DFT results

Cd atom occupying the B lattice site of a freestanding h-BN single layer by r2SCAN+rVV10 (remark: such values missed their lab check) → trap level E_t − E_v (+/0) -0.22 eV, ε(+1/0) vs. vacuum -6.27 eV, trap level E_t − E_v (0/-) 1.89 eV, ε(0/-1) vs. vacuum -4.15 eV
an adatom of Al on free-standing monolayer 1T-ZrS2 by r2SCAN+rVV10 (remark: a shallow level, mostly set by the cell's size; depends on the cell's size; such values missed their lab check) → trap level E_t − E_v (+/0) 1.32 eV, trap depth E_c − E_t (+/0) 0.22 eV, ε(+1/0) vs. vacuum -5.48 eV
ordered Hf0.5Zr0.5O2 (P-1), point defect H_{O}, an ordered alloy, on the 2i site with 1 Hf + 2 Zr + 1 O neighbours at a mean 2.20 Å by HSE06 (remark: the carriers may be the host's own; a charge may not be stable; the host's gap may be too narrow; this method missed its lab check) → trap level E_t − E_v (+/0) 5.12 eV, trap depth E_c − E_t (+/0) 0.33 eV, trap level E_t − E_v (0/-) 5.21 eV, trap depth E_c − E_t (0/-) 0.24 eV
2H-molybdenum diselenide, point defect Ru_{Mo} by HSE06 (remark: less sure for a partly filled d or f shell) → trap level E_t − E_v (+/0) 0.45 eV, trap depth E_c − E_t (+/0) 0.96 eV, trap level E_t − E_v (0/-) 1.16 eV, trap depth E_c − E_t (0/-) 0.25 eV
YAG (yttrium aluminum garnet) (Ia-3d), point defect N_{O} by DD-RSH-CAM (remark: the host's gap may be too wide; this method missed its lab check) → trap level E_t − E_v (4+/+) 2.88 eV, trap depth E_c − E_t (4+/+) 5.21 eV, trap level E_t − E_v (+/0) 2.92 eV, trap depth E_c − E_t (+/0) 5.17 eV, trap level E_t − E_v (0/-) 4.08 eV, trap depth E_c − E_t (0/-) 4.01 eV
zinc-blende Ge0.5Si0.5, point defect Mg_{Si} by r2SCAN with HSE06 band edges (remark: a charge may not be stable) → trap level E_t − E_v (0/-) 0.35 eV, trap depth E_c − E_t (0/-) 0.74 eV, trap level E_t − E_v (-/2-) 0.56 eV, trap depth E_c − E_t (-/2-) 0.53 eV
IGZO (InGaZnO4) (P2/m), Va_{O}–Va_{Ga} complex, with its cations ordered, in its lowest form at each charge by HSEsol (remark: not checked against measurements) → trap level E_t − E_v (0/-) 1.06 eV, pressure coefficient of the (0/-1) transition level relative to the valence band maximum -2 meV/GPa, pressure coefficient of the (0/-1) transition level relative to the conduction band, as depth below the CBM 25 meV/GPa
α-aluminum oxide (R-3c), point defect S_{O}, net spin 1 μB at charge +1 and 0 μB at charge 0 by r2SCAN (remark: one charge is never the lowest (negative U); this method missed its lab check) → trap level E_t − E_v (+/0) 1.10 eV, trap depth E_c − E_t (+/0) 6.05 eV
baddeleyite (zirconium dioxide), point defect Ag_{i} by G0W0 from r2SCAN + r2SCAN relaxation energies (remark: a lower state may be missing; less sure for a partly filled d or f shell; an unsure finite-size correction; the host's gap may be too narrow; not converged with the cell's size; not checked against measurements) → trap level E_t − E_v (3+/2+) 1.16 eV
pair of adjacent S vacancies in the same atomic plane of a freestanding 2H-WS2 monolayer by r2SCAN+rVV10 (remark: such values missed their lab check) → trap level E_t − E_v (0/-) 1.66 eV, trap depth E_c − E_t (0/-) 0.32 eV, ε(0/-1) vs. vacuum -4.29 eV
rutile magnesium fluoride, point defect Hf_{Mg} by G0W0 from r2SCAN + r2SCAN relaxation energies (remark: spin-orbit coupling matters here, and is left out; less sure for a partly filled d or f shell; an unsure finite-size correction; the host's gap may be too narrow; not converged with the cell's size; not checked against measurements) → trap level E_t − E_v (2+/+) 7.87 eV
CuAu-ordered Ga0.5Al0.5As, point defect Mg_{Ga}, an ordered alloy by HSE06 + a hydrogenic model with r2SCAN's band mass (remark: not checked against measurements) → trap level E_t − E_v (0/-) 0.04 eV, trap depth E_c − E_t (0/-) 1.81 eV